Simulation summary

Formula & Space group & Theory & Density of states within about 0.4 eV of the Fermi energy [states/eV per atom] \\
\hline
monoclinic Cu$_{2}$GeTe$_{3}$ (copper germanium telluride) & Cc, No. 9 & r2SCAN & 0.191 \\